{"formula": "clean MgO(100)", "case": "reaction MgCl2(PEt3)2* + 2 H* (on O) → Mg vacancy holding 2 H + MgCl2(PEt3)2(g) at a top Mg atom (originally bonded to 5 O), lateral cell area of 1.41 nm²", "xc": "RPBE//r2SCAN+rVV10", "remark": "not checked against measurements; a state may be metastable; crowded by its periodic images", "energy change on desorption of the etch product [eV]": -0.16}
{"formula": "(001) surface of monoclinic ZrO₂, bare and reconstructed", "case": "recoil ejection of O from the surface, O recoil perpendicular to and away from the surface, site 1.62 Å below the outermost atom, 3 O–Zr surface bonds, cell area 1.07 nm², 0 K", "xc": "r2SCAN", "remark": "not checked against measurements", "rigid dissociation energy for loss of neutral O (no atoms relaxed) [eV]": 9.58}